| formula | case | functional | remark | thermochemical threshold energy at 0 K [eV] |
|---|---|---|---|---|
| gas-phase dissociative ionization e⁻ + ScCp → Sc + Cp⁺ + 2 e⁻ | - | B2GP-PLYP-D3(BJ)//ωB97X-D3(BJ) | not checked against measurements | 11.72 |
| gas-phase dissociative ionization e⁻ + Si(nBu)F2 → Si(nBu)F⁺ + F + 2 e⁻ | - | ωB97M-V//ωB97X-D3(BJ) | not checked against measurements | 13.09 |
| the gas-phase dissociative electron attachment e⁻ + InMe(dmp) → In(dmp) + CH3⁻ | dmp: 3-dimethylaminopropyl | B2GP-PLYP-D3(BJ)//ωB97X-D3(BJ) | not checked against measurements | 1.20 |
| loss of neutral OH on electron ionization of gas-phase Sr(OH) to leave Sr⁺ and 2 free electrons | - | r²SCAN-D4//ωB97X-D3(BJ) | not checked against measurements | 9.75 |
| gas-phase dissociative electron attachment e⁻ + Hacac → CH3CCHC(O)CH3 + OH⁻ | parent molecule: acetylacetone (enol) | ωB97M-V//ωB97X-D3(BJ) | not checked against measurements | 3.47 |
| gas-phase ion-pair formation e⁻ + TiCpCl2 → TiCpCl⁺ + Cl⁻ + e⁻ | - | ωB97M-V//ωB97X-D3(BJ) | not checked against measurements | 7.58 |
| gas-phase dissociative ionization e⁻ + BCl3(OMe2) → BCl2(OMe2)⁺ + Cl + 2 e⁻ | - | CCSD(T)//ωB97X-D3(BJ) | not checked against measurements | 10.14 |
| the gas-phase dissociative ionization e⁻ + B(allyl)Me2 → BMe2 + allyl⁺ + 2 e⁻ | - | r²SCAN-D4//ωB97X-D3(BJ) | not checked against measurements | 11.62 |
| gas-phase dissociative ionization e⁻ + SiMe2(iPr) → SiMe2 + iPr⁺ + 2 e⁻ | - | ωB97M-V//ωB97X-D3(BJ) | not checked against measurements | 9.46 |
| gas-phase dissociative ionization e⁻ + AlMeI → AlMe + I⁺ + 2 e⁻ | - | CCSD(T)//ωB97X-D3(BJ) | not checked against measurements | 12.32 |
| gas-phase dissociative electron attachment e⁻ + ZnEt(SiMe3) → ZnEt⁻ + SiMe3 | - | PBE0-D3(BJ)//ωB97X-D3(BJ) | not checked against measurements | 2.01 |
| gas-phase dissociative electron attachment e⁻ + MoCl4(NCMe)2 → MoCl3(NCMe)2⁻ (as loosely held pieces) + Cl | NCMe: acetonitrile | PBE0-D3(BJ)//ωB97X-D3(BJ) | not checked against measurements | 1.20 |
| e + SiF3(NH3) → NH3 + SiF3+ + 2e (dissociative ionization, gas phase) | - | r²SCAN-D4//ωB97X-D3(BJ) | not checked against measurements | 9.75 |
| e + C2H3Cl → CH2 + CHCl+ + 2e (dissociative ionization, gas phase) | parent molecule: chloroethylene | CCSD(T)//ωB97X-D3(BJ) | - | 16.16 |
| gas-phase dissociative ionization e⁻ + OEt → C2H5⁺ + O + 2 e⁻ | parent molecule: ethoxyl radical | ωB97M-V//ωB97X-D3(BJ) | not checked against measurements; a structure keeps a stray imaginary mode | 12.02 |
| gas-phase dissociative electron attachment e⁻ + CuCp(PF3) → Cu(PF3)⁻ + Cp | - | PBE0-D3(BJ)//ωB97X-D3(BJ) | not checked against measurements | 2.39 |